Compound, Space group, Case, Theory, Remark, Energy of formation [eV]
Hf5ZrN6, Cm, "neutral N vacancy (site 4 of 6), 36-atom cell, from the pure elements", HSE06 hybrid DFT, doubtful: it includes the strain energy of another functional's geometry, 3.5
Sr4TaTi3O12, Im-3m, "B_i^{0} defect, supercell size: 40 atoms, reference: pure elements", r2SCAN meta-GGA, -, 5.4
ScTaC2, Pmmn, "V_Sc^{0} defect, supercell size: 32 atoms, reference: pure elements", DFT (PBEsol), -, 7.8
TiPt3Si6, P3m1, "V_Pt^{0} defect (site 1 of 3), supercell size: 30 atoms, reference: pure elements", r2SCAN meta-GGA, -, 2.4
La5YIn6, C2/m, "neutral In vacancy (next to 6 In, 7 La and 1 Y), 24-atom cell, from the pure elements", HSE06 hybrid DFT, doubtful: it includes the strain energy of another functional's geometry, 1.6
Pt7Ag, Fm-3m, "V_Ag^{0} defect, 32-site supercell, μ_Pt at the Pt-rich limit", DFT (PBEsol), -, 0.6
Zr2NbPt9, P4/mmm, "Nb_Zr^{0} defect, supercell size: 24 atoms, reference: pure elements", SCAN, doubtful: it includes the strain energy of another functional's geometry, 2.5
YRu2Ga2B, P4/mmm, "V_Ga^{0} defect, supercell size: 24 atoms, reference: pure elements", OFR2, doubtful: it includes the strain energy of another functional's geometry, 2.5
RbMnSe2, I-4m2, "V_Se^{0} defect, supercell size: 36 atoms, reference: pure elements", r2SCAN meta-GGA, -, 0.9
PbCdSn2Se4, P-1, "Pb_Se^{0} defect (next to 2 Cd, 1 Pb and 3 Sn), supercell size: 32 atoms, reference: pure elements", PET-MAD-S 1.6 (machine-learned potential), -, 2.2
chromium diboride (CrB2), P6_3/mmc, "V_B^{0} defect (site 1 of 3), 48-site supercell, μ_B at the B-rich limit", DFT (PBEsol), -, 1.4
ZnGa2SnN4, Pmm2, "V_N^{0} defect (next to 2 Ga and 2 Zn), supercell size: 32 atoms, reference: pure elements", r2SCAN+rVV10, doubtful: it includes the strain energy of another functional's geometry, 2.7